First-principles data

At the EAM (force field) level, L12 PtCu3 shows a volume of 11.8 Å³/atom.
According to DFT (PBEsol), neutral V_O (next to 1 Ge, 1 O, 1 Si and 1 Sn) in SnGeSi2O8 (space group Cmm2) (calculated in a cell of 24 atoms) has a mean outward shift of the defect site's first shell of neighbours of -0.200 Å and a largest shift of a host atom of 0.730 Å.
At the DFT (PBE) level, an InGaAsBi(11-20) slab (space group R3m) (4.5 Å slab) shows an electron affinity of 3.69 eV.
At the PET-MAD-S 1.6 (machine-learned potential) level, GaIn2Cu3S3Se3 (space group P31m) shows a shear modulus (Hill average) of 21.52 GPa, a Young's modulus (Hill average) of 58.07 GPa, a highest zone-centre vibration of the computed cell of 297.5 cm⁻¹, an energy of mixing from CuInSSe and CuGaSSe in the P3m1 structure of -6.533 meV/atom, a Poisson's ratio (Hill average) of 0.350 and a longitudinal speed of sound in a polycrystal of 4.253 km/s.